Simulation summary

r2SCAN+rVV10 run on glassy GeS2, one CH4 molecule, at one cell's lowest site, centred 2.98 Å from the nearest atom of the undisturbed glass, closest contact H to S 2.77 Å, at rest (remark: a learned potential made the glass) finished: harmonic wavenumber of the guest with the glass held still (13th highest mode) = 120 cm-1, harmonic wavenumber of the guest with the glass held still (14th highest mode) = 100 cm-1, harmonic wavenumber of the guest with the glass held still (15th highest mode) = 90 cm-1
rev-vdW-DF2 run on reaction NiCp2(g) + 25/2 O2(g) → Ni(s) + 10 CO2(g) + 5 H2O(g) (remark: this method missed its lab check, putting depositions too far uphill) finished: electronic reaction energy = -53.71 eV, reaction free energy with each gas at 1 bar (200 °C) = -53.96 eV, reaction free energy with each gas at 1 bar (300 °C) = -54.10 eV, reaction free energy with each gas at 1 bar (400 °C) = -54.24 eV